Relaxed structures from a DFT study of Cd on In's site at the P core of the 90° Shockley partial in InP (F-43m)

They can include metastable forms and reference structures, such as a clean host or a free molecule. Learned potentials proposed many of the starting structures, and made any amorphous part.

The defect in the dipole's cell (CdIn287P288, charge +1, net moment 2 μB), relaxed in r2SCAN:
576
Lattice="20.4103 -20.5032 0.021 22.9027 20.5032 -0.0398 0 0 16.707" pbc="T T T"
P 11.42 -10.677 0.017
P 21.141 -7.266 0.003
P 28.315 -7.255 0.001
In 8.952 -6.4 0.009
In 23.551 -6.4 0
In 30.716 -6.408 0.023
P 37.7 -3.939 0.001
P 8.86 -3.835 0.006
P 23.699 -3.84 -0.003
P 30.81 -3.847 0.006
In 18.929 -2.991 0
P 19.325 -0.452 0.002
P 3.575 -0.446 0.017
In 8.174 0.438 0.033
P 22.064 2.982 -0.009
P 15.008 3.104 -0.011
In 17.389 3.905 -0.001
In 24.488 3.857 -0.015
P 17.443 6.444 0.007
P 24.597 6.413 -0.008
P 31.878 6.37 0.04
In 34.306 7.237 -0.016
In 19.839 7.281 -0.004
In 27.022 7.253 -0.005
P 12.653 9.804 -0.013
P 19.844 9.829 0.003
P 27.052 9.818 -0.01
In 15.049 10.64 0.033
In 22.24 10.69 -0.012
In 29.472 10.668 0.002
P 22.186 13.247 -0.018
P 29.44 13.236 -0.022
In 17.397 14.026 -0.003
In 24.588 14.097 -0.027
In 19.638 17.493 -0.034
In 31.879 3.785 0.079
P 15.009 13.18 0.086
In 14.556 0.595 0.203
In 33.218 -3.034 0.296
P 33.974 -0.591 0.929
In 12.047 0.63 1.425
P 36.042 -0.646 1.759
P 12.748 -3.72 1.94
In 12.672 -6.312 2.033
P 30.06 -0.492 1.998
In 25.388 0.44 1.983
In 40.859 0.441 2.025
P 11.436 3.06 2.001
In 6.752 3.901 2.025
In 13.8 3.967 2.043
In 9.065 7.303 2.032
In 23.229 17.507 2.042
P 22.869 20.057 2.026
P 17.626 -17.513 2.078
In 20.031 -16.653 2.082
P 19.915 -14.099 2.085
P 27.091 -14.062 2.07
In 15.024 -13.28 2.09
In 22.316 -13.24 2.083
P 15.037 -10.695 2.088
P 22.29 -10.686 2.084
P 29.452 -10.667 2.079
In 31.864 -9.884 2.089
In 10.216 -9.786 2.109
In 17.463 -9.833 2.091
In 24.687 -9.819 2.085
P 31.851 -7.353 2.093
P 17.518 -7.263 2.097
P 24.727 -7.267 2.085
P 10.235 -7.194 2.095
In 19.946 -6.41 2.092
In 27.127 -6.414 2.083
P 27.236 -3.859 2.073
P 5.22 -3.833 2.095
P 20.098 -3.849 2.098
In 36.527 -3.153 2.112
In 7.641 -2.964 2.127
In 22.527 -2.973 2.08
In 29.636 -3.029 2.084
In 15.281 -2.947 2.064
P 15.857 -0.448 2.147
P 22.936 -0.432 2.057
In 4.76 0.433 2.107
In 18.249 0.425 2.126
P 4.398 2.977 2.064
P 18.499 2.978 2.089
P 25.706 2.987 2.06
In 35.533 3.694 2.066
In 20.9 3.849 2.086
In 28.169 3.812 2.061
P 35.507 6.302 2.06
P 21.003 6.404 2.087
P 28.241 6.384 2.078
P 13.847 6.49 2.083
In 30.675 7.233 2.129
In 16.257 7.275 2.095
In 23.406 7.273 2.082
P 16.25 9.814 2.116
P 23.435 9.832 2.08
P 30.703 9.818 2.093
In 18.643 10.663 2.094
In 25.846 10.685 2.077
P 18.591 13.211 2.095
P 25.81 13.249 2.066
In 20.974 14.085 2.074
In 28.224 14.104 2.069
P 20.846 16.64 2.054
In 34.235 -6.533 2.225
P 7.224 -0.413 2.215
P 33.023 2.878 2.235
P 34.174 -4.006 2.412
In 32.383 0.389 2.653
P 12.184 -0.404 3.845
In 28.833 0.425 4.026
In 37.09 0.41 3.981
P 13.863 -7.193 4.149
In 11.606 -2.912 4.089
P 26.44 -0.439 4.127
P 39.584 -0.441 4.051
In 1.137 0.433 4.142
P 14.909 2.98 4.121
P 36.851 2.958 4.14
P 7.918 3.125 4.141
In 39.285 3.828 4.121
In 10.305 3.974 4.093
P 10.265 6.5 4.12
P 24.443 16.641 4.135
In 19.645 17.524 4.132
P 21.232 -17.521 4.171
In 23.621 -16.652 4.172
P 16.276 -14.111 4.173
P 23.508 -14.103 4.173
In 18.694 -13.254 4.172
In 25.897 -13.241 4.169
P 11.422 -10.694 4.189
P 18.679 -10.692 4.174
P 25.859 -10.695 4.173
In 28.252 -9.856 4.169
In 13.833 -9.784 4.167
In 21.091 -9.834 4.173
P 21.143 -7.276 4.175
P 28.253 -7.321 4.174
In 30.668 -6.58 4.186
In 16.315 -6.379 4.183
In 23.549 -6.406 4.172
In 9.026 -6.284 4.185
P 30.644 -4.061 4.163
P 23.69 -3.85 4.167
P 37.716 -3.913 4.214
P 16.431 -3.813 4.193
P 9.055 -3.669 4.183
In 3.94 -3.007 4.174
In 18.902 -2.976 4.181
In 26.098 -2.985 4.159
P 3.551 -0.459 4.156
P 19.343 -0.441 4.24
In 14.643 0.422 4.203
In 21.783 0.431 4.175
P 29.355 2.945 4.179
P 22.082 2.981 4.166
In 17.314 3.834 4.167
In 24.505 3.849 4.152
P 31.877 6.344 4.238
P 17.406 6.389 4.183
P 24.613 6.412 4.163
In 19.806 7.247 4.174
In 34.31 7.216 4.154
In 12.666 7.309 4.17
In 27.035 7.268 4.161
P 12.647 9.839 4.176
P 19.829 9.8 4.178
P 27.077 9.84 4.16
In 15.06 10.622 4.215
In 22.225 10.672 4.169
In 29.498 10.714 4.171
P 22.176 13.229 4.161
P 29.503 13.299 4.152
In 17.402 14.04 4.192
In 24.576 14.084 4.152
In 8.265 0.619 4.311
In 31.856 3.759 4.319
P 15.033 13.154 4.269
In 32.934 -3.12 4.486
P 32.247 -0.636 5.139
In 10.962 0.631 5.79
P 30.164 -0.632 5.948
P 36.131 -0.504 6.137
In 40.822 0.43 6.141
In 29.588 -3.126 6.241
In 7.629 -2.976 6.25
In 4.661 0.439 6.248
In 25.348 0.456 6.243
P 4.396 2.987 6.239
P 11.429 3.088 6.188
In 20.89 3.835 6.249
In 28.129 3.847 6.24
In 13.85 3.88 6.233
P 13.837 6.426 6.244
P 35.557 6.392 6.248
In 9.069 7.3 6.219
In 23.404 7.261 6.249
In 25.845 10.673 6.247
P 25.805 13.237 6.237
In 20.975 14.09 6.247
In 28.218 14.09 6.234
P 20.841 16.648 6.225
In 23.225 17.515 6.221
P 22.862 20.067 6.182
P 17.605 -17.521 6.256
In 20.017 -16.663 6.259
P 19.904 -14.106 6.264
P 27.091 -14.06 6.267
In 15.069 -13.234 6.263
In 22.308 -13.25 6.264
P 15.053 -10.662 6.253
P 22.28 -10.694 6.265
P 29.454 -10.666 6.259
In 31.86 -9.861 6.289
In 10.218 -9.793 6.276
In 17.479 -9.823 6.261
In 24.678 -9.83 6.261
P 17.531 -7.261 6.257
P 24.711 -7.279 6.264
P 31.849 -7.328 6.299
P 10.232 -7.2 6.272
In 19.956 -6.41 6.262
In 27.112 -6.445 6.266
In 12.669 -6.321 6.257
P 5.21 -3.851 6.253
P 20.104 -3.854 6.259
P 27.192 -3.895 6.262
P 12.737 -3.725 6.256
In 22.531 -2.982 6.258
In 36.51 -3.049 6.278
In 15.246 -2.926 6.299
P 7.064 -0.454 6.288
P 22.934 -0.442 6.266
In 18.096 0.43 6.305
P 18.477 2.972 6.257
P 25.684 2.999 6.252
In 35.641 3.828 6.272
In 6.757 3.903 6.26
P 20.998 6.394 6.258
P 28.23 6.408 6.258
In 16.239 7.254 6.275
In 30.664 7.25 6.302
P 16.245 9.797 6.302
P 23.434 9.822 6.253
P 30.699 9.828 6.264
In 18.641 10.646 6.268
P 18.598 13.194 6.27
In 34.243 -6.52 6.37
P 15.617 -0.381 6.407
P 33.22 2.933 6.426
P 34.192 -3.981 6.49
In 33.845 0.454 6.83
P 10.535 -0.472 8.057
In 29.122 0.432 8.187
In 37.36 0.394 8.177
P 21.23 -17.524 8.347
In 25.897 -13.202 8.346
P 25.88 -10.656 8.349
In 13.841 -9.811 8.35
In 28.28 -9.809 8.347
P 13.891 -7.233 8.327
In 16.334 -6.406 8.35
P 16.478 -3.847 8.346
In 3.968 -2.995 8.348
In 11.282 -2.953 8.258
In 26.103 -2.96 8.344
P 39.755 -0.457 8.274
P 26.628 -0.432 8.258
In 1.133 0.427 8.328
In 21.741 0.435 8.332
P 36.879 2.929 8.345
P 7.941 2.995 8.32
P 22.062 2.981 8.344
P 29.388 2.973 8.306
P 15.008 3.104 8.343
In 39.289 3.844 8.32
In 10.285 3.943 8.292
In 24.485 3.858 8.338
P 24.595 6.414 8.345
P 10.258 6.472 8.303
In 34.308 7.23 8.344
In 12.666 7.272 8.33
In 19.839 7.279 8.35
In 27.018 7.256 8.348
P 12.653 9.804 8.34
P 27.051 9.819 8.342
In 22.241 10.688 8.342
P 22.188 13.246 8.336
P 29.44 13.237 8.33
In 24.59 14.096 8.327
P 24.464 16.656 8.307
In 19.641 17.49 8.32
In 23.619 -16.655 8.35
P 16.279 -14.098 8.357
P 23.517 -14.1 8.35
In 18.696 -13.244 8.355
P 11.419 -10.683 8.37
P 18.676 -10.682 8.355
In 21.089 -9.826 8.354
P 21.139 -7.267 8.356
P 28.308 -7.26 8.355
In 8.952 -6.4 8.362
In 23.549 -6.401 8.354
In 30.709 -6.421 8.379
P 30.787 -3.86 8.365
P 37.696 -3.929 8.357
P 8.861 -3.836 8.36
P 23.694 -3.842 8.35
In 18.928 -2.992 8.353
P 19.322 -0.453 8.354
P 3.579 -0.445 8.37
In 8.175 0.438 8.387
In 17.389 3.904 8.353
P 17.443 6.443 8.361
P 31.882 6.35 8.386
P 19.846 9.827 8.357
In 15.05 10.64 8.389
In 29.47 10.67 8.352
P 15.009 13.183 8.447
In 17.396 14.029 8.351
In 31.872 3.766 8.467
In 14.557 0.595 8.556
In 33.193 -3.079 8.65
P 33.934 -0.609 9.267
In 12.049 0.631 9.778
P 36.009 -0.626 10.107
P 12.749 -3.72 10.293
P 30.045 -0.497 10.345
In 25.373 0.443 10.34
P 17.629 -17.511 10.438
In 20.034 -16.652 10.438
P 19.916 -14.098 10.439
P 27.091 -14.062 10.424
In 15.024 -13.28 10.448
In 22.316 -13.24 10.437
P 15.036 -10.695 10.443
P 22.289 -10.686 10.438
P 29.452 -10.668 10.432
In 31.865 -9.886 10.443
In 17.462 -9.834 10.445
In 24.686 -9.82 10.439
P 31.85 -7.355 10.448
P 24.724 -7.268 10.439
P 10.235 -7.193 10.447
In 19.946 -6.411 10.446
In 27.124 -6.416 10.439
In 12.672 -6.312 10.386
P 27.229 -3.862 10.429
P 5.221 -3.833 10.448
In 22.524 -2.974 10.435
In 15.282 -2.947 10.418
P 22.926 -0.432 10.41
In 40.866 0.444 10.38
P 4.399 2.976 10.418
P 18.499 2.977 10.443
P 25.703 2.989 10.412
P 11.436 3.061 10.355
In 35.535 3.694 10.439
In 20.9 3.848 10.44
In 28.164 3.817 10.423
In 6.753 3.901 10.379
In 13.801 3.968 10.397
P 35.507 6.301 10.42
P 21.003 6.403 10.441
P 28.24 6.387 10.428
P 13.847 6.491 10.437
In 9.065 7.303 10.386
In 16.257 7.276 10.45
In 23.406 7.272 10.437
P 23.436 9.832 10.434
P 30.703 9.818 10.439
In 18.644 10.663 10.446
In 25.847 10.685 10.431
P 18.592 13.21 10.446
P 25.811 13.249 10.42
In 20.975 14.084 10.427
In 28.224 14.105 10.422
P 20.848 16.639 10.406
In 23.231 17.506 10.394
P 22.874 20.056 10.375
In 10.216 -9.786 10.462
P 17.518 -7.264 10.451
P 20.096 -3.85 10.451
In 36.512 -3.14 10.462
In 7.642 -2.964 10.48
In 29.628 -3.034 10.453
P 15.858 -0.448 10.501
In 4.761 0.433 10.461
In 18.249 0.424 10.48
In 30.674 7.234 10.475
P 16.25 9.815 10.472
In 34.23 -6.523 10.583
P 7.225 -0.412 10.569
P 33.025 2.874 10.603
P 34.162 -3.992 10.778
In 32.35 0.395 11.044
P 12.186 -0.404 12.199
In 11.606 -2.911 12.443
P 39.591 -0.442 12.395
In 28.821 0.427 12.377
In 37.092 0.403 12.388
In 10.306 3.974 12.447
P 21.232 -17.522 12.527
In 23.621 -16.652 12.526
P 16.276 -14.113 12.529
P 23.508 -14.104 12.527
In 18.692 -13.254 12.526
In 25.896 -13.242 12.523
P 11.423 -10.689 12.542
P 18.679 -10.693 12.528
P 25.858 -10.697 12.527
In 28.251 -9.858 12.523
In 13.834 -9.782 12.522
In 21.091 -9.835 12.527
P 21.142 -7.276 12.529
P 28.252 -7.324 12.529
P 13.864 -7.191 12.503
In 30.666 -6.583 12.542
In 16.315 -6.378 12.537
In 23.548 -6.406 12.526
In 9.026 -6.283 12.538
P 30.652 -4.069 12.518
P 23.688 -3.851 12.522
P 16.431 -3.812 12.547
P 9.055 -3.669 12.536
In 3.94 -3.008 12.527
In 18.903 -2.975 12.536
In 26.096 -2.985 12.515
P 3.551 -0.46 12.509
P 26.43 -0.439 12.478
In 1.137 0.432 12.495
In 21.783 0.431 12.533
P 29.358 2.947 12.527
P 14.91 2.981 12.475
P 22.083 2.981 12.521
P 36.845 2.954 12.509
P 7.918 3.124 12.495
In 17.315 3.834 12.521
In 24.505 3.849 12.507
In 39.275 3.826 12.48
P 17.407 6.389 12.537
P 24.614 6.412 12.517
P 10.265 6.5 12.474
In 19.807 7.247 12.528
In 34.307 7.222 12.515
In 12.666 7.309 12.525
In 27.037 7.268 12.516
P 12.646 9.84 12.53
P 19.83 9.8 12.531
P 27.078 9.84 12.514
In 22.225 10.672 12.523
In 29.499 10.713 12.522
P 22.177 13.229 12.515
P 29.504 13.299 12.504
In 17.4 14.043 12.539
In 24.576 14.083 12.506
P 24.443 16.641 12.489
In 19.643 17.523 12.482
P 37.715 -3.914 12.553
P 19.344 -0.441 12.596
In 14.645 0.423 12.558
P 31.872 6.361 12.58
In 15.057 10.629 12.568
P 15.029 13.162 12.624
In 8.265 0.618 12.666
In 31.863 3.78 12.697
In 32.923 -3.07 12.855
P 32.265 -0.608 13.498
In 10.961 0.631 14.143
P 30.166 -0.642 14.27
P 36.106 -0.533 14.49
In 40.819 0.424 14.496
P 11.429 3.087 14.542
P 22.862 20.066 14.535
P 17.602 -17.525 14.61
In 20.012 -16.665 14.613
P 19.903 -14.108 14.618
P 27.091 -14.061 14.621
In 22.306 -13.251 14.618
In 15.066 -13.231 14.617
P 15.055 -10.659 14.607
P 22.28 -10.695 14.619
P 29.455 -10.666 14.613
In 31.86 -9.859 14.644
In 10.218 -9.789 14.629
In 17.48 -9.822 14.615
In 24.677 -9.83 14.614
P 17.532 -7.26 14.611
P 24.711 -7.279 14.618
P 10.233 -7.196 14.626
In 19.957 -6.409 14.616
In 27.113 -6.445 14.62
In 12.67 -6.319 14.611
P 5.21 -3.853 14.607
P 20.105 -3.853 14.614
P 27.194 -3.897 14.615
P 12.737 -3.723 14.61
In 29.591 -3.127 14.59
In 7.628 -2.976 14.604
In 22.532 -2.981 14.613
In 36.527 -3.036 14.625
P 7.062 -0.454 14.642
P 22.938 -0.441 14.622
In 4.659 0.438 14.602
In 25.355 0.454 14.604
P 4.396 2.986 14.593
P 18.478 2.973 14.611
P 25.686 2.998 14.606
In 20.892 3.836 14.604
In 28.134 3.842 14.593
In 35.588 3.825 14.626
In 6.757 3.903 14.614
In 13.85 3.88 14.587
P 13.837 6.426 14.598
P 21 6.395 14.613
P 28.233 6.406 14.611
P 35.559 6.398 14.601
In 9.069 7.3 14.573
In 16.239 7.255 14.627
In 23.406 7.261 14.603
P 23.435 9.822 14.607
P 30.699 9.834 14.618
In 18.64 10.648 14.619
In 25.847 10.673 14.602
P 18.597 13.195 14.619
P 25.805 13.236 14.592
In 20.973 14.091 14.599
In 28.218 14.088 14.587
P 20.838 16.648 14.576
In 23.222 17.515 14.573
P 31.851 -7.327 14.654
In 34.239 -6.499 14.725
In 15.247 -2.925 14.653
In 18.098 0.431 14.66
In 30.666 7.257 14.654
P 16.244 9.798 14.652
P 34.199 -3.966 14.84
P 15.618 -0.38 14.762
P 33.183 2.947 14.762
Cd 33.845 0.499 15.217
P 10.534 -0.472 16.41
In 29.162 0.426 16.513
In 37.343 0.378 16.496
In 11.281 -2.952 16.611
P 39.753 -0.458 16.629
P 26.65 -0.432 16.612
In 10.285 3.942 16.646
P 21.229 -17.525 16.699
In 23.618 -16.655 16.704
P 16.278 -14.101 16.708
P 23.518 -14.1 16.704
In 18.694 -13.246 16.708
In 25.897 -13.2 16.699
P 18.676 -10.683 16.708
P 25.882 -10.655 16.703
In 13.842 -9.808 16.702
In 21.089 -9.827 16.707
In 28.282 -9.804 16.7
P 13.893 -7.23 16.68
In 16.336 -6.404 16.703
P 16.479 -3.845 16.7
In 3.965 -2.995 16.701
In 26.108 -2.955 16.695
In 1.128 0.425 16.683
In 21.745 0.435 16.688
P 36.866 2.92 16.684
P 7.94 2.995 16.674
P 29.395 2.973 16.658
In 39.271 3.837 16.669
P 10.258 6.472 16.657
In 12.665 7.272 16.684
P 24.461 16.656 16.661
